substitutional Ru at the Σ5(310)[001] symmetric tilt grain boundary in fcc Cu, Ru at one atom per 0.20 nm² of GB, loading along the GB normal at 0 K, no Poisson relaxation, 40-site bicrystal cell, narrowest dimension 3.6 Å, GB separation 12 Å, strain from clean bicrystal length L$_{0}$, σ > 0 in tension by DFT-PBEsol -> normal stress at 16.5% strain 21.1 GPa, normal stress at 17.25% strain 21.5 GPa
substitutional Bi at the Σ9 (221)[1-10] symmetric tilt grain boundary of fcc Al, one Bi atom per 0.48 nm² of boundary, pulled along its normal at 0 K with the lateral lattice held, 80-site bicrystal 5.6 Å across at its narrowest with boundaries 14 Å apart, strain counted from the clean bicrystal's length, tension positive by RPBE (remark: a rearranged structure's, as it has already given way in part) -> normal stress at 6% strain 2.7 GPa, normal stress at 9% strain 4.7 GPa, normal stress at 12% strain 6.1 GPa, normal stress at 15% strain 7.0 GPa, normal stress at 16.5% strain 7.3 GPa, normal stress at 17.25% strain 6.1 GPa
interstitial B at the Σ9 (221)[1-10] symmetric tilt grain boundary in CsCl-type NiAl, one B atom per 0.25 nm² of boundary, pulled along its normal at 0 K with the lateral lattice held, 56-site bicrystal 4.0 Å across at its narrowest with boundaries 14 Å apart, strain counted from the clean bicrystal's length, tension positive by DFT (r2SCAN) (remark: a lower structure of the boundary may exist) -> normal stress at 0% strain -7.1 GPa, normal stress at 3% strain 1.2 GPa, normal stress at 6% strain 7.7 GPa, normal stress at 9% strain 12.5 GPa, normal stress at 12% strain 15.6 GPa, normal stress at 15% strain 17.7 GPa
Σ3 (111)[1-10] symmetric tilt grain boundary in fluorite CoSi2, stretched perpendicular to the GB plane at 0 K, in-plane lattice parameters fixed, bicrystal of 30 sites, 3.8 Å minimum width, GBs 15 Å apart, energy cutoff of 450 eV, strain measured from the undoped bicrystal length, tension taken as positive by DFT (r2SCAN) (remark: a lower structure of the boundary may exist; the cell has a further fault beside this boundary) -> normal stress at 0% strain 0.1 GPa, normal stress at 3% strain 10.0 GPa, normal stress at 6% strain 18.0 GPa, normal stress at 9% strain 24.0 GPa, normal stress at 12% strain 27.8 GPa, normal stress at 13.5% strain 28.7 GPa